r²SCANh predicts that ZnAlON [Pna21] has a net magnetic moment of 0.00 μB/atom. r²SCAN+rVV10 predicts that LiGeB₆ [Cmce, no. 64] has a net magnetic moment of 0.00 μB/atom.